PBEsol on HSE06 geometries predicts that the complex formed by an Al-for-Hf substitution and a Ta-for-Hf substitution (AlHf–TaHf) in monoclinic hafnium dioxide (charge +1, spin 1/2, about C1 symmetry, nucleus: O with 1 Al at 2.08 Å and 2 Hf at 2.28 to 2.31 Å, with the most spin) (remark: a lower, rearranged state exists) has a ¹⁷O hyperfine coupling (Axx + Ayy + Azz)/3 of -24.3 MHz, an electron–nuclear dipolar coupling constant T for ¹⁷O (A∥ = A_iso + 2T) of -86.1 MHz, a ¹⁷O quadrupole coupling constant of -8.43 MHz and a spin density integrated over the atom's Voronoi cell of 0.594 electrons.

DD-PBE0 on HSE06 geometries gives the complex formed by a Hf-for-Al substitution and an O vacancy (HfAl–VO) in alpha-aluminium oxide (charge -1, spin 1, about C1 symmetry, nucleus: O with 4 Al at 1.82 to 1.97 Å, 3.15 Å from the atom with the most spin) (remark: the ground state is unsure) a ¹⁷O hyperfine coupling (Axx + Ayy + Azz)/3 of -25.5 MHz, an electron–nuclear dipolar coupling constant T for ¹⁷O (A∥ = A_iso + 2T) of -3.06 MHz, a ¹⁷O quadrupole coupling constant of 2.21 MHz and a spin density integrated over the atom's Voronoi cell of 0.051 electrons.